Simulation summary

r²SCAN predicts that a (22-1)-oriented BiCu<sub>8</sub>In<sub>7</sub>Se<sub>8</sub>S<sub>8</sub> surface (No. 5) has a surface formation energy of 0.39 J m⁻².
r²SCAN gives a (151)-oriented TiNbOs surface (No. 63) a surface formation energy of 2.97 J m⁻².
r²SCAN+rVV10 gives the (211) surface of Ti2ReOs (Fm-3m) a surface formation energy of 3.59 J m⁻².
r²SCAN gives a (211)-oriented Cr<sub>3</sub>Ir surface (No. 223) a surface formation energy of 2.35 J m⁻².
r²SCAN predicts that the (010) surface of Nb15CoB16 (Cmm2) has a surface formation energy of 3.16 J m⁻².
r²SCAN+rVV10 predicts that the (112) surface of Na4SeS (P4/mmm) has a surface formation energy of 0.49 J m⁻².
PBEsol predicts that the (100) surface of Zr6Rh7Ga16 (Fm-3m) has a surface formation energy of 1.76 J m⁻².
r²SCAN gives the (01-2) surface of Hf7TiO16 (P-1) a surface formation energy of 1.46 J m⁻².
r²SCAN+U+rVV10 gives a (105)-oriented Cu<sub>2</sub>ZnO<sub>4</sub> surface (No. 141) (remark: may be polar) a surface formation energy of 1.12 J m⁻².
r²SCAN predicts that a (100)-oriented Co<sub>4</sub>Pd<sub>5</sub> surface (No. 139) has a surface formation energy of 1.82 J m⁻².
r²SCAN+rVV10 gives a (211)-oriented Ti<sub>2</sub>TcIr surface (No. 225) a surface formation energy of 3.45 J m⁻².
r²SCAN gives a (110)-oriented NiGaGe surface (No. 216) (spin-unpolarized) a surface formation energy of 1.24 J m⁻².
r²SCAN+rVV10 gives a (001)-oriented BiScSe<sub>3</sub> surface (No. 11) a surface formation energy of 0.42 J m⁻².
r²SCAN+rVV10 gives a (112)-oriented Ag<sub>2</sub>BiCuSe<sub>4</sub> surface (No. 121) a surface formation energy of 0.40 J m⁻².
r²SCAN+rVV10 predicts that a (103)-oriented HfGeTe<sub>3</sub> surface (No. 62) has a surface formation energy of 0.20 J m⁻².
r²SCAN predicts that a (112)-oriented RuGa<sub>3</sub> surface (No. 136) has a surface formation energy of 1.54 J m⁻².
r²SCAN+rVV10 predicts that a (001)-oriented tetragonal scheelite BiVO<sub>4</sub> surface has a surface formation energy of 0.63 J m⁻².
r²SCAN gives a (10-1)-oriented Cu<sub>8</sub>ScIn<sub>7</sub>Se<sub>8</sub>S<sub>8</sub> surface (No. 5) a surface formation energy of 0.82 J m⁻².
r²SCAN predicts that a (13-1)-oriented Ta<sub>2</sub>Ni<sub>7</sub> surface (No. 12) (spin-unpolarized) has a surface formation energy of 2.71 J m⁻².
r²SCAN gives a (011)-oriented FeNiCuGe<sub>2</sub> surface (No. 51) a surface formation energy of 1.48 J m⁻².
r²SCAN gives a (100)-oriented Pd<sub>13</sub>Ga<sub>5</sub> surface (No. 12) a surface formation energy of 1.56 J m⁻².
r²SCAN+rVV10 predicts that the (001) surface of KMg5Pt2 (Immm) has a surface formation energy of 0.70 J m⁻².
r²SCAN+rVV10 gives the (213) surface of (XeF2)(IF5) (I4/m) a surface formation energy of 0.18 J m⁻².
r²SCAN predicts that the (211) surface of Ca4Al6O12Te (I-43m) has a surface formation energy of 1.36 J m⁻².
r²SCAN+rVV10 gives a (11-1)-oriented Y<sub>6</sub>GaTe<sub>3</sub>Se<sub>2</sub> surface (No. 12) a surface formation energy of 0.97 J m⁻².
r²SCAN predicts that a (111)-oriented YCu<sub>6</sub>O<sub>8</sub> surface (No. 225) has a surface formation energy of 0.81 J m⁻².
r²SCAN+rVV10 gives the (101) surface of Ga4SnSb2Se (I-42m) a surface formation energy of 0.72 J m⁻².
r²SCAN predicts that the (112) surface of LaZrPd6 (P4/mmm) has a surface formation energy of 1.49 J m⁻².
r²SCAN+rVV10 gives a (11-2)-oriented Mg<sub>2</sub>Ag<sub>5</sub>Zn<sub>5</sub> surface (No. 12) (remark: perhaps lowered by a distortion) a surface formation energy of 1.21 J m⁻².
r²SCAN gives a (101)-oriented BaSn(AsO<sub>4</sub>)<sub>2</sub> surface (No. 12) a surface formation energy of 0.67 J m⁻².
r²SCAN gives the (001) surface of Lu2RhAl4Si2 (I4/mmm) a surface formation energy of 1.22 J m⁻².
r²SCAN gives a (11-21)-oriented Sr<sub>2</sub>VCl<sub>6</sub> surface (No. 150) a surface formation energy of 0.31 J m⁻².